| Formula | Space group | Case | Theory | Remark | Result |
|---|---|---|---|---|---|
| La2NiTiO6 | R-3 | - | HISS | not the ground state | calculated bandgap energy 5.10 eV |
| NiZrGe | P63mc | (11-20) face, t_film = 4.1 Å | TASK | - | E_vac − EF 4.00 eV |
| MgMnIn4S8 | R3m | - | GGA-PBEsol | doubtful | magnetic moment per atom 0.35 Bohr magnetons per atom |
| GaAu | Pnma | (100) face, t_film = 6.1 Å | r²SCAN | - | electronic density of states near the Fermi level (within about 0.2 eV) 0.338 states/eV per atom |
| fluorite calcium difluoride | - | titanium atom occupying a calcium lattice site, 1 of 16 replaced | LDA | - | total spin moment per cell 2 μ_B; max. atomic spin moment ms 1.709 μ_B |
| Ga2Pd4LaCa | - | thin (11-20)-oriented layer, roughly 9 angstroms thick | HSE06 | - | calculated bandgap energy 0.00 eV |
| MgV2O5 | Cmcm | W substituting for V, 1 in 12 | GGA-PBEsol | - | calculated energy gap between occupied and unoccupied states 0.017 eV |
| Bi2Sb2S3Te3 | - | neutral bismuth vacancy in a sheet, supercell of 20 atoms | GGA-PBEsol | doubtful | total spin moment per cell 0.367 μ_B; max. atomic spin moment ms 0.062 μ_B |
| Ni3IrB2 | C2/m | (110) face, t_film = 10.1 Å | r²SCAN | - | electronic density of states near the Fermi level (within about 0.2 eV) 0.617 states/eV per atom |
| TiZr4N5 | I4/m | - | GGA-PBEsol | - | electronic density of states near the Fermi level (within about 0.4 eV) 0.373 states/eV per atom |
| Al6PAs3Sb2 | Pm | neutral antimony vacancy (site 2 of 2), 24-atom simulation cell, with respect to the elemental phases | HSE06 | doubtful: it includes the strain energy of another functional's geometry | formation energy E_f 3.64 eV |
| Ag2SiS3 | Cmc21 | - | LMBJ | - | average electron effective mass 0.34 m_0 |
| CuLuO2 | R-3m | (11-20) face, t_film = 6.8 Å | AM05 | doubtful: it includes the strain energy of another functional's geometry | surface energy 1.08 J/m² |
| HfZr4Se10 | C2/m | sheet, 2 layers | SCAN+rVV10 | - | ionization potential 5.92 eV |
| GaZnSc2 | Fm-3m | - | HSE06 | - | calculated bandgap energy 0.00 eV |
| RhPt2CuNi4 | I4/mmm | - | r²SCAN | - | magnetic moment per atom 0.58 Bohr magnetons per atom |